DFT results

At the r²SCAN level, an O atom (neighbours Zn at 1.95 Å (which has 4 O), Ga at 1.96 Å (5 O), Zn at 2.05 Å (5 O), In at 2.13 Å (5 O); 2.54 Å from the defect) at interstitial H (charge -1; as H on metal; nearest metals Zn at 1.7 Å, In at 1.8 Å, Ga at 2.9 Å, Zn at 3.0 Å and In at 3.2 Å) in amorphous InGaZnO4 (remark: such values missed their lab check; a learned potential made the glass; usually not the lowest form at this charge; includes a lasting rearrangement of the glass) shows a ¹⁷O quadrupole coupling constant (C_Q) of 2.00 MHz and an asymmetry parameter of the nuclear quadrupole interaction of 0.47.